| crystal | case | theory | remark | result |
|---|---|---|---|---|
| amorphous In-Ga-Zn-O (In:Ga:Zn = 1:3:6) | O vacancy (charge +1; the missing O was bonded to 4 Zn; nearest metals Zn at 1.9 Å, Zn at 2.0 Å, Zn at 2.8 Å, Zn at 2.9 Å and Zn at 3.2 Å) | LAK on r2SCAN geometries | not checked against measurements; a learned potential made the glass; this form is never the stable one in HSE06 | rms width of the whole ESR spectrum from In, Ga and H hyperfine coupling 3.4 mT; standard deviation of the complete electron paramagnetic resonance line shape from hyperfine coupling to all indium, gallium and hydrogen nuclei but the single largest contributor 2.7 mT; spin participation number divided by the number of atoms in the cell (N ≈ 150) 0.051 |
| InGaZnO4 in a low-density amorphous state at 5.24 g/cm³ | O vacancy (charge +1; the missing O was bonded to 1 In and 2 Zn; nearest metals Zn at 2.0 Å, In at 2.2 Å, Zn at 2.9 Å, Ga at 3.1 Å and Ga at 3.3 Å) | HSE06 on r2SCAN geometries | not checked against measurements; a learned potential made the glass; it may ionize in a larger cell; this form is never the stable one in HSE06 | rms width of the whole ESR spectrum from In, Ga and H hyperfine coupling 427.2 mT; standard deviation of the complete electron paramagnetic resonance line shape from hyperfine coupling to all indium, gallium and hydrogen nuclei but the single largest contributor 78.2 mT; spin participation number divided by the number of atoms in the cell (N ≈ 170) 0.051 |
| amorphous In-Ga-Zn-O (In:Ga:Zn = 3:2:1) | O vacancy holding one H (charge 0; with one electron trapped on metals) | DFT (r2SCAN) | not checked against measurements; a learned potential made the glass; such forms are almost never the stable ones; most sites may ionize in a larger cell | SD of the complete ESR hyperfine pattern from In, Ga and H (7-site average) 277.6 mT; lowest root-mean-square width of the overall ESR hyperfine envelope from In, Ga and H nuclei among 7 sites 64.7 mT; greatest overall electron spin resonance rms line width due to In, Ga and H hyperfine structure among 7 sites 525.6 mT; spread in overall ESR rms width from combined In, Ga and H hfs (1σ over 7 sites) 179.3 mT |
| amorphous ternary oxide containing indium and zinc in a mole ratio of 1 to 5 | interstitial H (charge 0; with a neutral H atom or a hole on O) | DFT (r2SCAN) | not checked against measurements; a learned potential made the glass; such forms are almost never the stable ones; some sites aren't minima in HSE06; some sites ionize in HSE06 | SD of the complete ESR hyperfine pattern from In, Ga and H (10-site average) 13.3 mT; lowest root-mean-square width of the overall ESR hyperfine envelope from In, Ga and H nuclei among 10 sites 8.3 mT; greatest overall electron spin resonance rms line width due to In, Ga and H hyperfine structure among 10 sites 26.6 mT; spread in overall ESR rms width from combined In, Ga and H hfs (1σ over 10 sites) 5.6 mT |
| amorphous ternary oxide containing indium and zinc in a mole ratio of 2 to 1 | O vacancy (charge +1; the missing O was bonded to 3 In; nearest metals In at 1.5 Å, In at 1.9 Å, In at 3.4 Å, Zn at 3.5 Å and In at 3.5 Å) | HSE06 on r2SCAN geometries | not checked against measurements; a learned potential made the glass; it may ionize in a larger cell; this form is never the stable one in HSE06 | rms width of the whole ESR spectrum from In, Ga and H hyperfine coupling 271.4 mT; standard deviation of the complete electron paramagnetic resonance line shape from hyperfine coupling to all indium, gallium and hydrogen nuclei but the single largest contributor 99.8 mT; spin participation number divided by the number of atoms in the cell (N ≈ 170) 0.052 |
| amorphous ternary oxide containing gallium and zinc in a mole ratio of 1 to 2 | O vacancy (charge +1; the missing O was bonded to 1 Ga and 3 Zn; nearest metals Zn at 1.6 Å, Zn at 1.9 Å, Zn at 2.2 Å, Ga at 3.2 Å and Zn at 3.2 Å) | LAK on r2SCAN geometries | not checked against measurements; a learned potential made the glass; this form is never the stable one in HSE06 | rms width of the whole ESR spectrum from In, Ga and H hyperfine coupling 2.8 mT; standard deviation of the complete electron paramagnetic resonance line shape from hyperfine coupling to all indium, gallium and hydrogen nuclei but the single largest contributor 1.1 mT; spin participation number divided by the number of atoms in the cell (N ≈ 160) 0.064 |
| amorphous Ga2O3 | O vacancy holding one H (charge 0; as H on metal; the missing O was bonded to 3 Ga; nearest metals Ga at 1.8 Å, Ga at 2.0 Å, Ga at 2.1 Å, Ga at 3.2 Å and Ga at 3.4 Å) | LAK on r2SCAN geometries | not checked against measurements; a learned potential made the glass; this form is never the stable one in HSE06 | rms width of the whole ESR spectrum from In, Ga and H hyperfine coupling 86.0 mT; standard deviation of the complete electron paramagnetic resonance line shape from hyperfine coupling to all indium, gallium and hydrogen nuclei but the single largest contributor 21.0 mT; spin participation number divided by the number of atoms in the cell (N ≈ 180) 0.032 |
| amorphous ternary oxide containing gallium and zinc in a mole ratio of 2 to 1 | O vacancy holding one H (charge 0; as H on metal; the missing O was bonded to 2 Ga and 1 Zn; nearest metals Zn at 1.8 Å, Ga at 1.8 Å, Ga at 2.4 Å, Ga at 3.0 Å and Ga at 3.3 Å) | HSE06 on r2SCAN geometries | not checked against measurements; a learned potential made the glass; this form is never the stable one in HSE06 | rms width of the whole ESR spectrum from In, Ga and H hyperfine coupling 72.0 mT; standard deviation of the complete electron paramagnetic resonance line shape from hyperfine coupling to all indium, gallium and hydrogen nuclei but the single largest contributor 2.4 mT; spin participation number divided by the number of atoms in the cell (N ≈ 170) 0.037 |
| amorphous In-Ga-Zn-O (In:Ga:Zn = 1:4:1) | O vacancy (charge +1; the missing O was bonded to 1 In and 2 Ga; nearest metals Ga at 1.8 Å, Ga at 1.9 Å, In at 2.2 Å, Ga at 3.0 Å and Ga at 3.2 Å) | DFT (r2SCAN) | not checked against measurements; a learned potential made the glass; this form is never the stable one in HSE06 | rms width of the whole ESR spectrum from In, Ga and H hyperfine coupling 50.8 mT; standard deviation of the complete electron paramagnetic resonance line shape from hyperfine coupling to all indium, gallium and hydrogen nuclei but the single largest contributor 22.3 mT; spin participation number divided by the number of atoms in the cell (N ≈ 170) 0.045 |
| amorphous In-Ga-Zn-O (In:Ga:Zn = 10:1:1) | interstitial H (charge 0; as H on metal; nearest metals Zn at 1.7 Å, In at 2.2 Å, In at 2.8 Å, In at 3.0 Å and Ga at 3.2 Å) | LAK on r2SCAN geometries | not checked against measurements; a learned potential made the glass; the structure isn't a minimum in HSE06; this form is never the stable one in HSE06 | rms width of the whole ESR spectrum from In, Ga and H hyperfine coupling 20.3 mT; standard deviation of the complete electron paramagnetic resonance line shape from hyperfine coupling to all indium, gallium and hydrogen nuclei but the single largest contributor 14.8 mT; spin participation number divided by the number of atoms in the cell (N ≈ 180) 0.039 |
| amorphous In-Ga-Zn-O (In:Ga:Zn = 5:1:6) | interstitial H (charge 0; as H on metal; nearest metals Zn at 1.6 Å, Zn at 1.8 Å, Zn at 2.4 Å, Zn at 3.2 Å and Zn at 3.3 Å) | HSE06 on r2SCAN geometries | not checked against measurements; a learned potential made the glass; the structure isn't a minimum in HSE06; this form is never the stable one in HSE06 | rms width of the whole ESR spectrum from In, Ga and H hyperfine coupling 9.5 mT; standard deviation of the complete electron paramagnetic resonance line shape from hyperfine coupling to all indium, gallium and hydrogen nuclei but the single largest contributor 6.5 mT; spin participation number divided by the number of atoms in the cell (N ≈ 160) 0.042 |
| amorphous ternary oxide containing indium and gallium in a mole ratio of 1 to 1 | O vacancy (charge +1; the missing O was bonded to 3 Ga; nearest metals Ga at 1.8 Å, Ga at 2.5 Å, Ga at 2.7 Å, In at 3.0 Å and Ga at 3.3 Å) | LAK on r2SCAN geometries | not checked against measurements; a learned potential made the glass; it may ionize in a larger cell; this form is never the stable one in HSE06 | rms width of the whole ESR spectrum from In, Ga and H hyperfine coupling 99.6 mT; standard deviation of the complete electron paramagnetic resonance line shape from hyperfine coupling to all indium, gallium and hydrogen nuclei but the single largest contributor 31.5 mT; spin participation number divided by the number of atoms in the cell (N ≈ 180) 0.036 |
| amorphous ternary oxide containing gallium and zinc in a mole ratio of 1 to 1 | O vacancy holding one H (charge 0; as H on metal; the missing O was bonded to 2 Ga and 1 Zn; nearest metals Ga at 1.6 Å, Ga at 2.0 Å, Zn at 2.2 Å, Ga at 3.3 Å and Ga at 3.5 Å) | DFT (r2SCAN) | not checked against measurements; a learned potential made the glass; it may ionize in a larger cell; this form is never the stable one in HSE06 | rms width of the whole ESR spectrum from In, Ga and H hyperfine coupling 145.2 mT; standard deviation of the complete electron paramagnetic resonance line shape from hyperfine coupling to all indium, gallium and hydrogen nuclei but the single largest contributor 7.0 mT; spin participation number divided by the number of atoms in the cell (N ≈ 160) 0.027 |
| amorphous In-Ga-Zn-O (In:Ga:Zn = 1:3:2) | interstitial H (charge 0; as H on metal; nearest metals Zn at 1.6 Å, Ga at 2.5 Å, Zn at 2.8 Å, Ga at 3.0 Å and In at 3.2 Å) | LAK on r2SCAN geometries | not checked against measurements; a learned potential made the glass; the structure isn't a minimum in HSE06; this form is never the stable one in HSE06 | rms width of the whole ESR spectrum from In, Ga and H hyperfine coupling 14.6 mT; standard deviation of the complete electron paramagnetic resonance line shape from hyperfine coupling to all indium, gallium and hydrogen nuclei but the single largest contributor 3.8 mT; spin participation number divided by the number of atoms in the cell (N ≈ 170) 0.041 |
| amorphous In-Ga-Zn-O (In:Ga:Zn = 1:1:2) | O vacancy holding one H (charge 0; as H on metal; the missing O was bonded to 1 In and 2 Zn; nearest metals In at 1.6 Å, Zn at 2.2 Å, Zn at 2.4 Å, Zn at 3.1 Å and Ga at 3.4 Å) | HSE06 on r2SCAN geometries | not checked against measurements; a learned potential made the glass; it may ionize in a larger cell; this form is never the stable one in HSE06 | rms width of the whole ESR spectrum from In, Ga and H hyperfine coupling 371.4 mT; standard deviation of the complete electron paramagnetic resonance line shape from hyperfine coupling to all indium, gallium and hydrogen nuclei but the single largest contributor 26.5 mT; spin participation number divided by the number of atoms in the cell (N ≈ 160) 0.038 |
| amorphous ternary oxide containing gallium and zinc in a mole ratio of 5 to 1 | O vacancy (charge +1; the missing O was bonded to 2 Ga and 1 Zn; nearest metals Ga at 1.5 Å, Zn at 2.3 Å, Ga at 2.4 Å, Ga at 3.0 Å and Zn at 3.5 Å) | LAK on r2SCAN geometries | not checked against measurements; a learned potential made the glass; this form is never the stable one in HSE06 | rms width of the whole ESR spectrum from In, Ga and H hyperfine coupling 116.5 mT; standard deviation of the complete electron paramagnetic resonance line shape from hyperfine coupling to all indium, gallium and hydrogen nuclei but the single largest contributor 2.8 mT; spin participation number divided by the number of atoms in the cell (N ≈ 170) 0.026 |